(110) VScGe₄ surface in F222, no. 22, 6.5 Å thick layer; DFT (LDA) (remark: doubtful: it includes the strain energy of another functional's geometry); surface energy: 1.46 J/m2